First-principles data

An O vacancy with added NH (charge 0; at the interface; nearest its centre are H at 0.5 Å, N at 0.5 Å and Ga at 2.1 Å) in a stack of amorphous Al₂O₃/amorphous InGaZn₄O₇ heterostructure was studied in PBEsol on HSE06 geometries (remark: atoms' shifts narrowly missed their lab check; one small model of the interface; includes a wider rearrangement of the stack; atoms move off their sites), where its initial-state O 1s core-level shift (CLS) in binding energy due to the defect for a single atom at 3.0 Å from its centre (lower in value of 2 inequivalent sites there) equals -0.14 eV, its initial-state O 1s core-electron binding energy shift (ΔCEBE) induced by the defect on one atom lying 3.0 Å from its centre, the higher in value of 2 classes at that radius equals 0.06 eV, its initial-state O 1s core-level shift (CLS) in binding energy due to the defect for a single atom at 3.1 Å from its centre (lower in value of 2 inequivalent sites there) equals -0.10 eV, its defect-induced O 1s XPS binding energy shift in the initial-state approximation, averaged over the 2 atoms forming the higher-valued of 2 sets located 3.1 Å from the center of the defect equals 0.00 eV, its initial-state Al 2p XPS shift produced by the defect at a single atomic site 3.2 Å from its center equals -0.08 eV and its initial-state O 1s XPS shift produced by the defect at a single atomic site 3.3 Å from its center equals 0.06 eV.

A Si dangling bond (backed by three O) (charge 0; spin moment 1 μB; 3.5 Å into the amorphous SiO2 from the interface; nearest its centre are Si at 0.0 Å, O at 1.6 Å and O at 1.6 Å) in a stack of SiO2 on Si(110) (model 2) was studied in PBEsol on HSE06 geometries (remark: atoms' shifts narrowly missed their lab check; one small model of the interface), where its initial-state O 1s XPS shift produced by the defect at a single atomic site 3.4 Å from its center equals 0.01 eV, its initial-state O 1s XPS shift produced by the defect at a single atomic site 3.5 Å from its center equals -0.01 eV, its defect-induced O 1s core-level binding energy shift (initial-state approximation, mean of 2 atoms at 3.6 Å from the defect centre) equals 0.01 eV, its defect-induced O 1s core-level binding energy shift (initial-state approximation, mean of 2 atoms at 3.7 Å from the defect centre) equals 0.01 eV, its initial-state O 1s XPS shift produced by the defect at a single atomic site 3.8 Å from its center equals 0.01 eV and its initial-state O 1s XPS shift produced by the defect at a single atomic site 3.9 Å from its center equals 0.00 eV.

An O vacancy with added 2 H (charge +4; 1.2 Å into the amorphous InGaZn4O7 from the interface; nearest its centre are O at 1.4 Å, H at 1.7 Å and Zn at 2.0 Å) in a stack of amorphous HfO₂/amorphous InGaZn₄O₇ heterostructure was studied in PBEsol on HSE06 geometries (remark: atoms' shifts narrowly missed their lab check; one small model of the interface; includes a wider rearrangement of the stack; the passivant doesn't stay bonded at the defect), where its initial-state O 1s XPS shift produced by the defect at a single atomic site 1.4 Å from its center equals 1.81 eV, its initial-state Zn 2p XPS shift produced by the defect at a single atomic site 2.0 Å from its center equals 0.52 eV, its initial-state Hf 4f XPS shift produced by the defect at a single atomic site 2.4 Å from its center equals 0.67 eV, its initial-state O 1s XPS shift produced by the defect at a single atomic site 2.4 Å from its center equals 0.80 eV, its initial-state O 1s core-level shift (CLS) in binding energy due to the defect for a single atom at 2.5 Å from its centre (lower in value of 2 inequivalent sites there) equals 0.03 eV and its initial-state O 1s core-electron binding energy shift (ΔCEBE) induced by the defect on one atom lying 2.5 Å from its centre, the higher in value of 2 classes at that radius equals 0.69 eV.

Interstitial H (charge -1; 1.2 Å into the monoclinic HfO2 from the interface; nearest its centre are H at 0.0 Å, Hf at 2.0 Å and Hf at 2.0 Å) in a stack of HfO₂ (monoclinic, (001) orientation) on SiO₂ (amorphous) was studied in PBEsol on HSE06 geometries (remark: atoms' shifts narrowly missed their lab check; one small model of the interface), where its initial-state O 1s core-electron binding energy shift (ΔCEBE) induced by the defect on one atom lying 3.7 Å from its centre, the higher in value of 2 classes at that radius equals -0.27 eV, its initial-state O 1s XPS shift produced by the defect at a single atomic site 3.8 Å from its center equals -0.42 eV and its initial-state O 1s XPS shift produced by the defect at a single atomic site 3.9 Å from its center equals -0.42 eV.

A C dangling bond (backed by three Si, a C adatom on the hollow site) (charge 0; spin moment 1 μB; 0.4 Å into the amorphous SiO2 from the interface at the Si face (0001) of 4H-SiC; nearest its centre are C at 0.0 Å, Si at 2.0 Å and Si at 2.0 Å) in a stack of SiO₂ on the {0001} faces of 4H-SiC (structural model 3) was studied in PBEsol on HSE06 geometries (remark: atoms' shifts narrowly missed their lab check; one small model of the interface), where its initial-state O 1s XPS shift produced by the defect at a single atomic site 3.6 Å from its center equals -0.08 eV, its defect-induced Si 2p core-level binding energy shift (initial-state approximation, mean of 3 atoms at 3.7 Å from the defect centre) equals 0.00 eV and its defect-induced C 1s core-level binding energy shift (initial-state approximation, mean of 2 atoms at 3.8 Å from the defect centre) equals 0.01 eV.

An O vacancy (charge 0; 5.2 Å into the amorphous InGaZnO4 from the interface; nearest its centre are In at 1.6 Å, Ga at 1.7 Å and In at 2.6 Å) in a stack of amorphous HfO₂/amorphous InGaZnO₄ heterostructure was studied in PBEsol on HSE06 geometries (remark: atoms' shifts narrowly missed their lab check; one small model of the interface), where its initial-state O 1s XPS shift produced by the defect at a single atomic site 2.8 Å from its center equals 0.13 eV, its initial-state O 1s XPS shift produced by the defect at a single atomic site 3.0 Å from its center equals 0.01 eV, its initial-state O 1s XPS shift produced by the defect at a single atomic site 3.2 Å from its center equals -0.15 eV, its initial-state O 1s XPS shift produced by the defect at a single atomic site 3.3 Å from its center equals 0.14 eV, its initial-state O 1s core-level shift (CLS) in binding energy due to the defect for a single atom at 3.4 Å from its centre (lower in value of 2 inequivalent sites there) equals -0.15 eV and its initial-state O 1s core-electron binding energy shift (ΔCEBE) induced by the defect on one atom lying 3.4 Å from its centre, the higher in value of 2 classes at that radius equals 0.09 eV.

Within PBEsol on HSE06 geometries, an O vacancy (charge 0; 5.2 Å into the amorphous Al2O3 from the interface; nearest its centre are Al at 1.6 Å, Al at 2.0 Å and Al at 2.1 Å) in a stack of amorphous Al₂O₃/amorphous InGa₃Zn₂O₈ heterostructure (remark: atoms' shifts narrowly missed their lab check; one small model of the interface) is found to have an initial-state O 1s XPS shift produced by the defect at a single atomic site 3.1 Å from its center of -0.08 eV, an initial-state O 1s XPS shift produced by the defect at a single atomic site 3.2 Å from its center of -0.07 eV, an initial-state Al 2p XPS shift produced by the defect at a single atomic site 3.4 Å from its center of 0.08 eV, an initial-state Al 2p XPS shift produced by the defect at a single atomic site 3.7 Å from its center of -0.05 eV and an initial-state O 1s XPS shift produced by the defect at a single atomic site 3.8 Å from its center of 0.03 eV.

Within PBEsol on HSE06 geometries, an O vacancy with added 2 F (charge 0; 2.0 Å into the amorphous InGaZnO4 from the interface; nearest its centre are F at 1.0 Å, F at 1.6 Å and In at 1.9 Å) in a stack of bilayer model 2 of a-SiO₂ on top of a-InGaZnO₄ (remark: atoms' shifts narrowly missed their lab check; one small model of the interface) is found to have an initial-state O 1s XPS shift produced by the defect at a single atomic site 3.4 Å from its center of -0.02 eV, an initial-state O 1s XPS shift produced by the defect at a single atomic site 3.6 Å from its center of -0.10 eV, an initial-state O 1s XPS shift produced by the defect at a single atomic site 3.7 Å from its center of 0.07 eV, an initial-state In 3d XPS shift produced by the defect at a single atomic site 3.7 Å from its center of 0.06 eV, an initial-state O 1s XPS shift produced by the defect at a single atomic site 4.0 Å from its center of -0.37 eV and an initial-state O 1s XPS shift produced by the defect at a single atomic site 4.4 Å from its center of 0.00 eV.

Within PBEsol on HSE06 geometries, a Si dangling bond (backed by three Si) (charge 0; spin moment 1 μB; 0.6 Å into the Si from the Si/SiO2 interface at the channel's upper face; nearest its centre are Si at 0.0 Å, Si at 2.3 Å and Si at 2.4 Å) in a stack of (001) silicon with HfO₂ over an interlayer of SiO₂ (remark: atoms' shifts narrowly missed their lab check; one small model of the interface) is found to have an initial-state O 1s XPS shift produced by the defect at a single atomic site 4.3 Å from its center of -0.01 eV.

Within PBEsol on r2SCAN geometries, N on O's site (1.7 Å into the monoclinic HfO2(010) from the electrode's outer plane; nearest its centre are N at 0.0 Å, W at 2.0 Å and W at 2.1 Å) in a stack of monoclinic HfO2(010) between W(110) electrodes with 5.6 more O per nm² (remark: atoms' shifts narrowly missed their lab check; one small model of the interface) is found to have an initial-state O 1s XPS shift produced by the defect at a single atomic site 3.7 Å from its center of -0.06 eV.

Within PBEsol on HSE06 geometries, Sn on Ga's site with added H (charge +2; 0.5 Å into the amorphous InGaZnO4 from the interface; nearest its centre are O at 0.9 Å, H at 1.2 Å and Sn at 1.3 Å) in a stack of amorphous Al2O3 on amorphous InGaZnO4 (remark: atoms' shifts narrowly missed their lab check; one small model of the interface; includes a wider rearrangement of the stack; atoms move off their sites) is found to have an initial-state O 1s XPS shift produced by the defect at a single atomic site 0.9 Å from its center of 0.34 eV, an initial-state O 1s XPS shift produced by the defect at a single atomic site 2.2 Å from its center of 0.12 eV, an initial-state O 1s XPS shift produced by the defect at a single atomic site 2.6 Å from its center of 1.21 eV, an initial-state O 1s XPS shift produced by the defect at a single atomic site 2.7 Å from its center of -1.14 eV, an initial-state Zn 2p XPS shift produced by the defect at a single atomic site 2.7 Å from its center of 0.07 eV and an initial-state O 1s core-level shift (CLS) in binding energy due to the defect for a single atom at 2.8 Å from its centre (lower in value of 2 inequivalent sites there) of -0.22 eV.

Within PBEsol on HSE06 geometries, interstitial H (charge +1; 1.4 Å into the amorphous SiO2 from the interface; nearest its centre are H at 0.0 Å, O at 1.0 Å and O at 2.3 Å) in a stack of SiO₂ on Si₀.₇₅Ge₀.₂₅(001) pseudomorphic to Si (remark: atoms' shifts narrowly missed their lab check; one small model of the interface; the alloy is an ordered stand-in) is found to have an initial-state O 1s XPS shift produced by the defect at a single atomic site 1.0 Å from its center of 2.99 eV, an initial-state O 1s XPS shift produced by the defect at a single atomic site 2.3 Å from its center of 0.77 eV, an initial-state Si 2p XPS shift produced by the defect at a single atomic site 2.4 Å from its center of 1.20 eV, an initial-state Si 2p XPS shift produced by the defect at a single atomic site 2.5 Å from its center of 0.92 eV, an initial-state O 1s core-level shift (CLS) in binding energy due to the defect for a single atom at 2.9 Å from its centre (lower in value of 2 inequivalent sites there) of 0.48 eV and an initial-state O 1s core-electron binding energy shift (ΔCEBE) induced by the defect on one atom lying 2.9 Å from its centre, the higher in value of 2 classes at that radius of 0.88 eV.

An O vacancy (charge +1; spin moment 1 μB; 0.9 Å into the amorphous HfO2 from the interface; nearest its centre are Si at 1.7 Å, Hf at 2.0 Å and O at 2.4 Å) in a stack of HfO2 on Si(001) was studied in PBEsol on HSE06 geometries (remark: atoms' shifts narrowly missed their lab check; one small model of the interface), where its initial-state O 1s core-electron binding energy shift (ΔCEBE) induced by the defect on one atom lying 3.7 Å from its centre, the higher in value of 2 classes at that radius equals 0.29 eV, its defect-induced Si 2p core-level binding energy shift (initial-state approximation, mean of 2 atoms at 3.7 Å from the defect centre) equals 0.15 eV, its initial-state O 1s XPS shift produced by the defect at a single atomic site 3.9 Å from its center equals 0.04 eV and its initial-state Hf 4f XPS shift produced by the defect at a single atomic site 3.9 Å from its center equals 0.09 eV.

Interstitial H (charge +1; 2.2 Å into the orthorhombic Hf0.5Zr0.5O2 from the interface; nearest its centre are H at 0.0 Å, O at 1.0 Å and O at 1.8 Å) in a stack of amorphous SiO₂ with an orthorhombic Hf₀.₅Zr₀.₅O₂(100) overlayer was studied in PBEsol on HSE06 geometries (remark: atoms' shifts narrowly missed their lab check; one small model of the interface; the alloy is an ordered stand-in), where its initial-state O 1s XPS shift produced by the defect at a single atomic site 1.0 Å from its center equals 1.07 eV, its initial-state O 1s XPS shift produced by the defect at a single atomic site 1.8 Å from its center equals 0.54 eV, its initial-state O 1s XPS shift produced by the defect at a single atomic site 2.3 Å from its center equals 0.22 eV, its initial-state Hf 4f core-level shift (CLS) in binding energy due to the defect for a single atom at 2.5 Å from its centre (lower in value of 2 inequivalent sites there) equals 0.05 eV, its initial-state Hf 4f core-electron binding energy shift (ΔCEBE) induced by the defect on one atom lying 2.5 Å from its centre, the higher in value of 2 classes at that radius equals 0.18 eV and its defect-induced O 1s BE shift without final-state effects (one atom 2.6 Å from the defect center, 3rd highest signed value of the 3 site types there) equals 0.09 eV.

A Si vacancy (charge -1; spin moment 1 μB; 1.8 Å into the Si from the interface; nearest its centre are O at 1.5 Å, Si at 2.3 Å and Si at 2.3 Å) in a stack of (001)Si/Si₄O₅N₂ structure was studied in PBEsol on HSE06 geometries (remark: atoms' shifts narrowly missed their lab check; one small model of the interface), where its initial-state O 1s XPS shift produced by the defect at a single atomic site 1.5 Å from its center equals 0.13 eV, its initial-state Si 2p core-level shift (CLS) in binding energy due to the defect for a single atom at 2.3 Å from its centre (lower in value of 2 inequivalent sites there) equals -0.59 eV, its initial-state Si 2p core-electron binding energy shift (ΔCEBE) induced by the defect on one atom lying 2.3 Å from its centre, the higher in value of 2 classes at that radius equals 0.31 eV, its initial-state Si 2p XPS shift produced by the defect at a single atomic site 2.4 Å from its center equals -0.84 eV, its initial-state Si 2p XPS shift produced by the defect at a single atomic site 2.5 Å from its center equals 0.24 eV and its initial-state O 1s XPS shift produced by the defect at a single atomic site 3.4 Å from its center equals -0.29 eV.